Computed values

crystal & symmetry & case & method & remark & highest zone-center phonon frequency [cm⁻¹] \\
\hline
orthorhombic GaSc$_{2}$YN$_{4}$ & Cmmm, #65 & -2.4% biaxial strain in the (001) plane, other dimensions held & PET-OMat-S (machine-learned potential) & without LO-TO splitting & 633 \\
Ge2SeTe & R-3m & - & r2SCAN & without LO-TO splitting & 171 \\
tetragonal Zn$_{2}$TiSi & P4/mmm, #123 & -1% biaxial strain in the (001) plane & SOGGA & without LO-TO splitting & 368 \\
monoclinic Ga$_{3}$InAs$_{3}$N & Pm, #6 & - & PET-MAD-S 1.6 (machine-learned potential) & without LO-TO splitting & 541 \\
Bi2Si2O7 & C2/m & at 12 GPa & r2SCAN & without LO-TO splitting & 1014 \\
In3Al2P4Sb & R3m & +3% biaxial strain in the (0001) plane & r2SCAN & without LO-TO splitting & 431 \\
monoclinic ScBrI$_{2}$ & C2/m, #12 & at 1.5 GPa & rVV10 & without LO-TO splitting & 259 \\
tetragonal dinickel boride (Ni$_{2}$B) & I4/mcm, #140 & +2.4% uniaxial strain along [001] & PBEsol & without LO-TO splitting & 498 \\
Ca6SnS8 & Fm-3m & - & r2SCAN & without LO-TO splitting & 286 \\
MgHg2ZnSe4 & P-42m & - & PBEsol & without LO-TO splitting & 280 \\
RbLiSe & P4/nmm & - & PBEsol & without LO-TO splitting & 358 \\
rhombohedral ZrTeH$_{2}$ & R$\bar{3}$m, #166 & - & rVV10 & without LO-TO splitting & 1176 \\
orthorhombic Na$_{2}$KP & Pmmn, #59 & +1.5% biaxial strain in the (001) plane, other dimensions held & PET-OMAD-S (machine-learned potential) & without LO-TO splitting & 223 \\
rhombohedral nickel(II) stannate (NiSnO$_{3}$) & R$\bar{3}$, #148 & -1.5% uniaxial strain along [11-20] & PET-OMat-S (machine-learned potential) & without LO-TO splitting & 602 \\
monoclinic SnHgCu$_{2}$SeTe$_{3}$ & Cm, #8 & - & MACE-MPA-0 (machine-learned potential) & without LO-TO splitting & 181 \\
CsCu2F3 & Immm & - & HSE06 & without LO-TO splitting & 468 \\
trigonal ordered BeCd$_{0.5}$Zn$_{1.5}$Te$_{3}$ & P3m1, #156 & +1.5% shear strain between [1-100] and [11-20] & r2SCAN & without LO-TO splitting & 479 \\
Hf3PtS3Se5 & P3m1 & -1% biaxial strain in the (0001) plane & rVV10 & without LO-TO splitting & 309 \\
tetragonal Sn$_{2}$Ag$_{2}$Ba & I4/mmm, #139 & - & SevenNet-l3i5 (machine-learned potential) & without LO-TO splitting & 139 \\
orthorhombic SnSTe & I2$_{1}$2$_{1}$2$_{1}$, #24 & -2% uniaxial strain along [100] & PBEsol & without LO-TO splitting & 314 \\
Ga₂SeSTe & No. 9 & - & r2SCAN & without LO-TO splitting & 354 \\
Ga3AlSb4 & P-43m & at 8 GPa & PBEsol & without LO-TO splitting & 363 \\
tetragonal Ni$_{2}$TaSi$_{2}$ & I4/mmm, #139 & at 10 GPa & HSE06 & without LO-TO splitting & 603 \\
NiO2F & C2221 & - & HSE06 & without LO-TO splitting & 1180 \\